Calculated properties

Compound & Space group & System & Method & Remark & Result \\
\hline
solution-phase process Si(OH)$_{2}$(NH$_{2}$)(N(SiH$_{3}$)$_{2}$) + H$_{2}$O$_{2}$ → Si(OH)$_{2}$(NH$_{2}$)(OOH) + SiH$_{3}$(NHSiH$_{3}$) (solvent: water) & - & undissociated solutes at 1 mol L⁻¹ in pure water, no explicit solvent molecules & ωB97M-V/SMD//B3LYP-D4 & checked against only a few measurements & free energy of reaction ΔG$_{r}$ (T = 25 °C) -19.6 kJ mol⁻¹; E$_{el}$(products) − E$_{el}$(reactants) -10.7 kJ mol⁻¹ \\
adsorbate-free hexagonal La$_{2}$O$_{3}$(0001) & - & Ru atom (bonded to 4 O, and to O of the surface) of intact adsorbed RuO4, adsorbed at a surface density of 0.83 × 10¹⁴ per cm² & r2SCAN ΔSCF on r2SCAN+rVV10 geometries & its lab check passed, but had no case like this; its calibration, in a metal, may not carry over; a little less sure, as it converged slowly; functionals disagree widely; less sure for a transition metal in a compound & Ru 3d5/2 core-level binding energy (CLBE, from the surface's pre-adsorption vacuum level, aligned to one measured peak) 291.18 eV \\
reaction [CH3][N]1[SiH2]2[N]([CH3])[C]12[CH3]* → cyclo[C(CH3)N(CH3)SiH2N(CH3)]* on Ni/Si-terminated NiSi(010) (axes b < a < c) & - & - & harmonic transition-state theory on rev-vdW-DF2 & this method missed its lab check on barriers; a bond is so stretched that an adsorbate may be little more than its pieces; further bonds break past the saddle & log10 of the forward rate constant in s⁻¹ at 200 °C 8.2; log10 of the forward rate constant in s⁻¹ at 300 °C 9.1; log10 of the forward rate constant in s⁻¹ at 400 °C 9.8 \\
amorphous phase of Ga$_{2}$O$_{3}$ & - & one Ne atom, at one cell's bottleneck, in a ring of 4 Ga and 4 O atoms, centred 1.59 Å from the nearest atom of the undisturbed glass, closest contact Ne to O 2.20 Å & r2SCAN+rVV10 & not checked against measurements; a learned potential made the glass & gas permeation barrier, taken as the maximum insertion energy along the easiest path through the glass with respect to the free gas 2.34 eV; activation energy for diffusion, from the most stable site to the top of the easiest path through the glass 2.29 eV; zero-point energy correction to the permeation barrier 0.05 eV \\
clean rutile SnO$_{2}$(110) surface after O → 2 Br exchange at 7.0 O sites per nm² & - & removal of one surface atom as SnBr4(g), surface area of 1.29 nm² per cell & HSE06//r2SCAN+rVV10 & not checked against measurements; a rebuilt layer, which a real surface needn't reach; an upper bound; sensitive to the slab's thickness & lowest-energy removal cost among the sites examined, any ligands taken off the surface 0.79 eV \\
the reaction MoOCl4* → MoOCl3* + Cl* on Si-terminated tetragonal MoSi2(112) precovered with 6.5 CH3 per nm² & - & 1.24 nm² cell & r2SCAN+rVV10//rev-vdW-DF2 & the same calculation in rev-vdW-DF2 missed its lab check on clean surfaces' barriers; the surface itself rearranges; the layer rearranges into a higher form than its reference, and a lower one may exist; an adsorbed state may be short-lived; the layer has a lower arrangement that the search missed; the barrier may be too high, as the path starts above the reactants' lowest state; may include a further rebuilding of the surface & forward barrier E$_{a}$,fwd, referenced to the adsorbed reactant 0.63 eV \\
Ru(0001) (clean surface) & - & C atom (bonded to H, 2 C and Hf, and to Ru of the surface) of intact adsorbed Hf(MeCp)2Me(OMe), adsorbed at a surface density of 0.63 × 10¹⁴ per cm² & RPBE ΔSCF on r2SCAN+rVV10 geometries & not checked against measurements; partly dissociated, with a bond stretched by over 18%; at best metastable, as a reacted form is lower & core-level C 1s binding-energy shift (relative to C bonded to H, 2 C and Hf in gaseous Hf(MeCp)2Me(OMe), a mean over 4 such atoms, after adding the adsorbate-free surface's work function) -0.30 eV \\
the reaction MoOBr2* → MoOBr* + Br* on Si-terminated Mo3Si(110) precovered with 11.8 O per nm² & - & 1.35 nm² cell & RPBE//rev-vdW-DF2 & the layer has a lower arrangement that the search missed; the saddle has no imaginary mode on a rigid slab; the surface itself rearranges; the layer rearranges into a higher form than its reference, and a lower one may exist & E$_{TS}$(covered) − E$_{TS}$(clean), both relative to the gas phase 1.91 eV \\
Si$_{0.5}$Ge$_{0.5}$(100)-p(2×2) buckled dimers + 9.8 Br/nm² (adsorbed on the bare surface) & - & removal of one surface atom as GeBr4(g), surface area of 1.23 nm² per cell & r2SCAN+rVV10 & not checked against measurements; a rebuilt layer, which a real surface needn't reach; an upper bound; one random arrangement of the alloy & lowest-energy removal cost among the sites examined, any ligands taken off the surface 3.34 eV \\
WS2 & - & recoiling W atom, 2H polytype, bonded to 6 S, 150-atom cell at 0 K, at r2SCAN+rVV10's lattice, kicked along [0.69 0.31 -1 -0.51], 31° from pointing at a bonded neighbour, on a line that passes 1.2 Å from the S atom 2.1 Å ahead, one trajectory after a recoil of 17.2 eV & r2SCAN molecular dynamics & - & final number of sulfur vacancies (V_S) 0.00; final number of tungsten vacancies (V_W) 1; number of displaced atoms remaining (interstitial, off-site or antisite) 1; like-atom replacement count 0.00; final PKA displacement 3.0 angstrom \\
Zr at the Σ3 (111)[1-10] symmetric tilt grain boundary in fcc Al & - & one solute atom per 0.83 nm² & RPBE & only its sign in r2SCAN was checked against measurements; may depend on the cell's size & Rice-Wang ΔW$_{sep}$ per solute, no solute migration to a better surface site after cleavage (< 0 embrittling) 0.33 eV \\
N-vacancy–2H complex near the interface of a Si$_{2}$N$_{2}$O overlayer on Si(001) & - & in the silicon, 0.2 Å away from interface 1 & HSE06 & one site in one model; shallow levels aren't counted; the passivant doesn't stay bonded at the defect & stable charge state q for E$_{F}$ = E$_{V}$ (Si) 1 e; equilibrium defect charge for the Fermi level at E$_{C}$ of Si -1 e \\
rhombohedral PZT 50/50 & R3m, no. 160 & substitutional cerium impurity at the zirconium site & DD-RSH-CAM & this charge state isn't settled & nearest-neighbor Ce-O distance (charge state -2) 2.17 angstrom; distance of the Ce atom from the lattice site, charge -2 0.14 angstrom \\
tetragonal germanium dioxide & - & substitutional vanadium impurity at the germanium site, spin magnetic moments of 1 and 2 μB in charge states 0 and -1, respectively & r2SCAN & - & ΔQ (0/-1) 0.82 amu^½ Å; maximum atomic displacement between charge states 0 and -1 0.06 angstrom \\
gas-phase ligand-exchange reaction WF$_{6}$ + Ga(CH$_{3}$)$_{3}$ → W(CH$_{3}$)F$_{5}$ + Ga(CH$_{3}$)$_{2}$F & - & - & r2SCAN-D4//ωB97X-D3(BJ) (ωB97X-V for some structures) & not checked against measurements; the saddle lies below the separated products & enthalpy barrier at 298 K with respect to the free reactants on the singlet potential energy surface 40.0 kJ mol⁻¹ \\
non-crystalline In-Zn oxide of metal composition In:Zn = 5:1 & - & O atom (neighbours Zn at 1.94 Å (which has 4 O), In at 2.05 Å (5 O), In at 2.20 Å (6 O), In at 2.27 Å (6 O)), pristine, quenched model 7, 1 eV broadening, energies calibrated against the measured ZnO peak & r2SCAN with half a core hole & not checked against measurements; a learned potential made the glass & peak absorption cross section at the oxygen K edge (1st peak out of 3) 0.97 Mb; O K-edge absorption cross section at the 2nd of 3 peaks 0.87 Mb; O K-edge NEXAFS cross section at the 3rd of 3 maxima 0.50 Mb \\
non-crystalline Ga-Zn oxide of metal composition Ga:Zn = 1:2 & - & Zn atom (bonded to 5 O; 3.93 Å from the defect) at an O vacancy (charge 0; the missing O was bonded to 1 Ga and 2 Zn; nearest metals Ga at 1.5 Å, Zn at 1.5 Å, Zn at 1.9 Å, Ga at 3.0 Å and Zn at 3.3 Å) & r2SCAN & such values missed their lab check; a learned potential made the glass & QCC C_Q for Zn-67 28.0 MHz; EFG asymmetry parameter η 0.87 \\
hydroxylated anatase TiO2(001), with 4.7 terminal OH per nm² & - & F atom (bonded to Xe; accepting an H bond from O) of intact adsorbed XeF2, coverage 0.78 per nm² & r2SCAN ΔSCF on r2SCAN+rVV10 geometries & not checked against measurements; the real surface's full reconstruction is left out; at best metastable, as a reacted form is lower; less sure, as electrons probably drifted into a level that the hole pulls down & F 1s binding energy shift relative to F bonded to Xe in gas-phase XeF$_{2}$ -0.73 eV; electronic relaxation part of the fluorine 1s XPS shift, referenced to F attached to Xe in XeF$_{2}$ vapour -1.69 eV \\
nitrogen vacancy near the Si$_{3}$N$_{4}$/GaN(1$\bar{1}$00) interface & - & 0.5 Å from interface 2 on the GaN side, at a site with 3 Ga and 1 Si nearest neighbours & HSE06 & one site in one model; one charge is only metastable; this method missed its lab check & vertical trap level above E$_{V}$ of GaN, charge state -3 → -2 3.41 eV; reorganisation energy released in charge state -2 after vertical charge transition from -3 0.66 eV; ΔQ (-2/-3) 2.0 amu^½ Å \\
zircon (ZrSiO$_{4}$) & - & oxygen vacancy paired with the hydrogen interstitial, charge -2, spin 1/2, about C1 symmetry, nucleus: Zr with 1 H at 1.87 Å and 6 O at 2.23 to 2.66 Å, with the most spin & DD-PBE0 on HSE06 geometries & not checked against measurements & quadrupolar coupling constant of ⁹¹Zr -20.6 MHz \\
cubic platinum & Fm$\bar{3}$m, no. 225 & freestanding 1.13-nm-thick (111)-oriented thin film, 5 atomic layers thick, top surface covered by an ordered fluorine overlayer at 7.5 atoms nm⁻², T = 300 K, current ∥ [1$\bar{2}$1] & PBEsol & not checked against measurements & width-normalized ballistic conductance 23.5 G₀/nm; conductance per unit cross-section in the ballistic limit 1.61 ×10¹⁵ S/m²; ballistic conductance per unit area normalised by its bulk value 0.745; σ/σ$_{bulk}$ (same constant τ) 0.500; ballistic conductance ratio G/G$_{clean}$ (same crystallographic direction) 0.859 \\
gaseous Al(iPr)3 & - & name: triisopropylaluminium & binary-encounter-Bethe (BEB) theory on G0W0 levels//ωB97X-D3(BJ) & this method missed its lab check & maximum total EI cross section 31.0 Å² \\
hexagonal zirconium diboride & P6/mmm, no. 191 & vacancy-assisted beryllium migration, Zr-site substitutional–vacancy pair, vacancy also on the Zr site & r2SCAN & - & Bader charge on Be at the saddle point 1.44 e; local magnetic moment on Be in the transition state 0 μ_B; transition-state relaxation volume -3.3 Å³; d$_{min}$(Be-B) at the TS 2.08 angstrom; d$_{min}$(Be-Zr) at the TS 2.59 angstrom \\
Ta at the fcc Cu Σ13 (320)[001] symmetric tilt boundary & - & 1 solute atom per 0.69 nm² & r2SCAN & only its sign was checked against measurements & Rice-Wang ΔW$_{sep}$ per solute, no solute migration to a better surface site after cleavage (< 0 embrittling) 1.57 eV; work of separation with solute minus that without, per area (solute not moved to another surface site after cleavage) 0.36 J/m² \\
diamond-cubic Ge & Fd-3m & Cd on Ge's site, in its lowest form at each charge & r2SCAN & - & V$_{rel}$ (q = 0) 10.9 Å³; slope of the defect formation energy versus biaxial strain in the (001) plane (tensile positive) for charge state 0 -63 meV/%; dE_f/dε for uniaxial stress ∥ [110] (ε > 0 in tension, q = 0, min. over orientations) -56 meV/%; dE_f/dε for uniaxial stress ∥ [110] (ε > 0 in tension, q = 0, max. over orientations) -6 meV/% \\
hexagonal cobalt & P6$_{3}$/mmc, no. 194 & freestanding 0.79-nm-thick (0001)-oriented thin film, thickness: 4 atomic layers, adsorbate: H (ordered, top side only), coverage: 9.6 atoms/nm² & r2SCAN on rescaled PBEsol geometries & - & largest local magnetic moment on any atom 1.94 μ_B; min. on-site moment μ$_{min}$ (negative if antiparallel to μ$_{max}$) -0.01 μ_B; net total of the atom-resolved magnetic moments (9-atom cell) 14.84 μ_B \\
reaction Co(tmeda)Cl2* → Co(CH3N(CH3)CH2CHN(CH3)CH3)Cl2* + H* on Si-terminated CoSi2(111) precovered with 8.1 H per nm² & - & 1.49 nm² cell, tmeda: tetramethylethylenediamine & optB88-vdW//rev-vdW-DF2 & the same calculation in rev-vdW-DF2 missed its lab check on clean surfaces' barriers; the layer has a lower arrangement that the search missed; the barrier may be too low, as DFT didn't follow the whole path; the clean surface was searched harder than the layer; the clean surface's value is doubtful & E$_{TS}$(covered) − E$_{TS}$(clean), both relative to the gas phase 0.72 eV \\
vacuum-separated HfO$_{2}$ (011) slab containing 8 cation layers and constructed from the monoclinic structure (space group P21/c) & - & 3 added O (peroxo) per side per 37 Å² cell & r2SCAN+rVV10 & not checked against measurements & surface stress τ transverse to the 5.09 Å unit-cell edge (τ > 0 tensile) 0.23 N/m \\
dried amorphous SiO$_{2}$ surface exposing strained silicon atoms and bearing 1.4 free OH groups per square nanometer & - & band of the bend of OH bonded to Si (mixed with the motion of the slab's own bonds; the higher in wavenumber of 2 such; one mode per cell), in-plane cell area of 1.5 nm² & r2SCAN+rVV10 & one small patch, and a learned potential made the glass & fraction of the band's vibrational character from the assigned motion 71 % \\
Mn diffusion along the coincidence interface of Cu(111) with bcc Ta(110) & - & coincidence lattice with 14:10 surface cells, θ = 10.2°, ε(Ta) = 3.1%, -2.7% & PBEsol & the same calculation in r2SCAN missed its lab check; an idealized interface & solute segregation energy from the preferred site in bulk copper (negative for binding) -0.19 eV \\
CO⁺ + Cr(C$_{6}$H$_{6}$)(CO)$_{2}$ + 2e⁻ fragmentation channel of gas-phase Cr(C$_{6}$H$_{6}$)(CO)$_{3}$ under electron impact & - & - & r2SCAN-D4//ωB97X-D3(BJ) & not checked against measurements; the double hybrid and the other functionals disagree; a ground state's spin is unsure & 0 K thermochemical limit for the reaction 16.11 eV \\
β-Si3N4(0001) with 6.0 NH2 and 6.0 NH per nm² & - & etch step (*N)2(*NH)ZrF + HF(g) → (*N)2ZrF2···*NH2 (HF adding across the Zr-N back bond (to *NH); Zr in place of the reacting Si atom; the site also has a dative bond to *NH), 1.50 nm² cell & transition-state theory on HSE06-D3(BJ)//r2SCAN+rVV10 with a ωB97M-V cluster correction & r2SCAN+rVV10 missed its lab check on barriers; this method's largest rise lies between other states & log10 k (k in s⁻¹, reaction from the adsorbed state, 25 °C) 2.8; log10 k (k in s⁻¹, reaction from the adsorbed state, 250 °C) 7.3; log10 k (k in s⁻¹, reaction from the adsorbed state, 600 °C) 9.8 \\